First-principles data

When KLiPt3Zn2Al3 [P4/nmm] is calculated with r²SCAN+rVV10, the magnetic moment per atom is 0.0 μB/atom.
We ran r²SCAN+rVV10 on triclinic KHTe₂O₆F₂ [P1] and found that its stabilisation energy of the self-trapped hole relative to the delocalised hole is 1.41 eV and its STH level depth is 2.95 eV.
When CuAuBe4 [F-43m] is calculated with DFT (r2SCAN), the ρ_calc is 8.37 g/cc, the cohesive energy Ec is 3.93 eV atom⁻¹ and the N(EF) is 0.127 per eV per atom.
When triclinic Ca₇In₂O₁₀ [P1̄] is calculated with DFT (r2SCAN), the volume per atom is 14 Å³ per atom.